SbS in P-3m1 by hybrid DFT (HSE06) -> theoretical energy gap including spin-orbit interaction 0.00 eV
Ba4Zn3Si5 in P-6m2 by DFT (r2SCAN) -> average net Bader charge per Ba atom 1.24 e, average net Bader charge per Zn atom -0.18 e, average net Bader charge per Si atom -0.88 e
BP3N6 in P21/c by r²SCAN shifted to the HSE06 gap -> direct-transition absorption onset at α = 1 × 10⁴ cm⁻¹ 6.07 eV, theoretical E_onset − E_g 0.09 eV, direct-transition absorption onset at α = 10 × 10⁴ cm⁻¹ 6.59 eV, direct contribution to the absorption coefficient at 589 nm 0.00 per μm, ideal solar cell efficiency for a 0.5 μm thick absorber with direct absorption only 0.0 %
C14H13NO4S in P21 by r²SCAN+rVV10 shifted to the HSE06 gap -> n (λ = 589 nm, E at 8° to a) 1.70, refractive index n along [010] at λ = 589 nm 1.82, n(589 nm) nearly ⊥ ab 1.90
C8H11Cl2CuN2 in P-1 by r²SCAN+rVV10 -> m_e* 8.10 m_e
LaRh3Si2 in Imma by DFT (r2SCAN) -> bulk modulus 176 GPa
Pt3Cu4Au in I4/mmm by DFT (r2SCAN) -> average net Bader charge per Pt atom -0.43 e, average net Bader charge per Cu atom 0.40 e, average net Bader charge per Au atom -0.30 e
SrGa2Sn in Pnma by DFT (r2SCAN) -> heat of formation -0.46 eV/atom